Calculated properties

Task: estimate the rev-vdW-DF2 result for the band of the Hf-N stretch of N bonded to two C and Hf (the highest in wavenumber of 3 such; one mode per cell) at the reacting site after the step O-H* + Hf(NEtMe)4 → O-Hf(NEtMe)3* + HNEtMe on amorphous SiO2 with a surface OH density of 4.1 nm⁻² (1.5 nm² cell) (remark: not checked against measurements; one small patch, and a learned potential made the glass; the product may have lower forms).
Answer: out-of-plane IR intensity per cell 3.1 km/mol

Q: What does r2SCAN+rVV10 give for the band of the bend of SiH bonded to three Si (2 modes per cell) at the reacting site before the step Si-H* + SiPh(OMe)3 → Si-SiPh(OMe)2* + MeOH on (2×1)-reconstructed Si(100) surface with each dimer atom capped by a single H (1.2 nm² cell) (remark: not checked against measurements)?
A: The out-of-plane IR intensity per cell is 0.2 km/mol.